DFT results

At the HSE06 level, a (11-20) film of Ga4BP4Sb (≈8-Å-thick layer with the outermost P substituted by As, indices in the ordered crystal's lattice basis) shows a calculated smallest direct gap of 1.137 eV. According to r2SCAN, the (100) surface of RaAgPoF (P4/nmm) (4.7 Å film) has a conduction band minimum below the vacuum level of 2.76 eV.